Calculated properties

CdLu2O4 in #227 by r²SCAN0 → formation energy -3.10 eV per atom
Ir9Y2B6 in #166 by r²SCAN → formation energy -0.64 eV per atom